Calculated properties

According to DFT (r2SCAN), polar orthorhombic (Pca21) Hf0.25Zr0.75O2 with Ba on 3.12% of the cation sites and compensating vacancies on 1.56% of the O sites (zero pressure, one Zr24Hf7BaO63 SQS) (remark: not checked against measurements) has an arithmetic mean of the Voigt and Reuss bulk moduli of 193 GPa and a GH of 101 GPa. At the DFT (r2SCAN) level, HfO2:(Gd,F) in the polar Pca2₁ phase, 12.5% cation-site Gd and 6.25% anion-site F (zero pressure, one Hf28Gd4O60F4 SQS) (remark: not checked against measurements) shows an arithmetic mean of the Voigt and Reuss bulk moduli of 212 GPa and a GH of 104 GPa. According to r2SCAN+rVV10, (Ca, W)-codoped t-HfO2 (P42/nmc) with dopants on 6.25% and 6.25% of cation sites, respectively (zero pressure, one Hf28Ca2W2O64 SQS) (remark: not checked against measurements; the tetragonal cell is distorted, and is tetragonal only on average) has an arithmetic mean of the Voigt and Reuss bulk moduli of 145 GPa and a GH of 40 GPa. According to DFT (PBEsol), polar orthorhombic (Pca21) Hf0.25Zr0.75O2 with La on 12.5% of the cation sites and compensating vacancies on 3.12% of the O sites (zero pressure, one Zr21Hf7La4O62 SQS) (remark: not checked against measurements; the polar phase is strongly distorted) has an arithmetic mean of the Voigt and Reuss bulk moduli of 189 GPa and a GH of 80 GPa. According to DFT (LDA), polar orthorhombic (Pca21) HfO2 with Y on 6.25% of the cation sites and Mo on 3.12% of the cation sites (zero pressure, one Hf29Y2MoO64 SQS) (remark: not checked against measurements) has an arithmetic mean of the Voigt and Reuss bulk moduli of 228 GPa and a GH of 114 GPa. According to r2SCAN+rVV10, tetragonal (P42/nmc) Hf0.25Zr0.75O2 with Si on 6.25% of the cation sites (stress-free, one quasi-random Zr23Hf7Si2O64 cell) (remark: not checked against measurements; the tetragonal cell is distorted, and is tetragonal only on average) has an arithmetic mean of the Voigt and Reuss bulk moduli of 162 GPa and a GH of 37 GPa. At the r2SCAN+rVV10 level, zinc and tungsten co-doped ZrO2, monoclinic P21/c polymorph, 6.25% and 6.25% of cation sites respectively (zero pressure, one Zr28Zn2W2O64 SQS) (remark: not checked against measurements) shows an arithmetic mean of the Voigt and Reuss bulk moduli of 158 GPa and a GH of 85 GPa. According to hybrid DFT (HSE06), polar orthorhombic (Pca21) Hf0.5Zr0.5O2 with Sc on 12.5% of the cation sites and W on 6.25% of the cation sites (zero pressure, one Hf13Zr13Sc4W2O64 SQS) (remark: not checked against measurements) has an arithmetic mean of the Voigt and Reuss bulk moduli of 177 GPa and a GH of 100 GPa.